First-principles data

Compound & Space group & System & Functional & Remark & net magnetic moment μ [μB per atom] \\
\hline
MgCuO2 & P-6m2 & - & WC & doubtful & 0.09 \\
Mg$_6$CdFeO$_8$ & P4/mmm & -0.5% biaxial strain in the (001) plane & GGA-PBE & - & 0.25 \\